Simulation summary

B_Al–V_Al in aluminum nitride AlN (charge state 0, C1 symmetry) was studied in RPBE at r2SCAN's lattice (remark: the ground state's spin is unsure), where its smallest bond length r(B–N) at the defect centre equals 1.585 Å.

Within r2SCAN on HSE06 geometries, Si_Hf–Si_Hf in HfSiO4 (space group #141) (charge -1, spin 1/2, about C1 symmetry, nucleus: O with 2 Si at 1.66 to 1.68 Å and 1 Hf at 2.51 Å, 2.9 Å from the atom with the most spin) (remark: this charge is never the stable one; in a test radical the isotropic part was over 25% off the all-electron value) is found to have an a_iso(¹⁷O) of -48.1 MHz and an anisotropic ¹⁷O hyperfine coupling constant b (A∥ = a + 2b) of -5.51 MHz.

A C atom (bonded to O and Co; one of 2 alike) of intact adsorbed CoCp(CO)2 on hydroxylated monoclinic ZrO2 (-111) facet with 4.5 μ-OH groups per nm² (adsorbed at an areal density of 0.75/nm²) was studied in r2SCAN ΔSCF on r2SCAN+rVV10 geometries (remark: its lab check passed, but had no case like this; less sure, as electrons probably drifted into a level that the hole pulls down), where its EB(C 1s) (adsorbate-free surface E_vac = 0, calibrated to one experimental line) equals 292.44 eV.

Within HSE06, Ga_Si–V_Ge in zinc-blende Si0.5Ge0.5 (ordered alloy, total magnetic moment 0 μB for q = +1 and 1 μB for q = 0) (remark: the same atoms are lower as another defect; the carrier changes its orbital on the way; such barriers missed their lab check, and real ones can be far lower) is found to have a Marcus activation energy for electron capture by the defect in charge state +1 of 1.59 eV, a classical activation energy for hole capture at charge 0, from the CC diagram of 0.01 eV and a Marcus activation energy for hole capture by the defect in charge state 0 of 0.01 eV.

a single As vacancy near where HfO2 meets the In-terminated (001) face of InAs (distance into InAs from interface 1 of 1.9 Å, interface 1 being the upper (001) face of InAs with cation termination, against HfO2, neighbours 4 In) was studied in HSE06 (remark: one site in one model; not converged with the cell's size; this method missed its lab check), where its spacing of the (q/q−1) and (q+1/q) charge transition levels, U_eff = ε(q/q−1) − ε(q+1/q), at q = +2 equals -0.33 eV and its spacing of the (q/q−1) and (q+1/q) charge transition levels, U_eff = ε(q/q−1) − ε(q+1/q), at q = +1 equals 0.80 eV.

The band of the wag of NH2 bonded to Si (4 modes per cell) at the reacting site before the step N-H* + MoO2Cl2 → N-MoO2Cl* + HCl on Si(100)-(2×1) with coadsorbed NH2 and H (one pair per dimer, all NH2 along one edge of the dimer row) (slab model with a cell area of 1.2 nm²) was studied in rev-vdW-DF2 (remark: not checked against measurements), where its infrared band strength per cell for out-of-plane polarisation equals 190 km/mol.

Within RPBE//r2SCAN+rVV10, the reaction BCl3(g) → BCl2* + Cl* (dissociative adsorption; BCl2 goes to the Ge atom and Cl to the Sn atom) at neighbouring atoms of two dimers in one row (bare Ge and bare Sn) on otherwise H-covered Ge(001) with a (2×1) reconstruction (2.56 nm² simulation cell) (remark: not checked against measurements) is found to have a reaction energy relative to the separated reactants of -0.65 eV.

Within r2SCAN+rVV10//rev-vdW-DF2, the reaction CoI2* → CoI* + I* on Co/Si-terminated CoSi2(110) (remark: the same calculation in rev-vdW-DF2 missed its lab check; DFT didn't follow the whole path; the top lies below the separated reactants or products) is found to have an ETS − EIS, with the adsorbed reactant as initial state of -0.12 eV.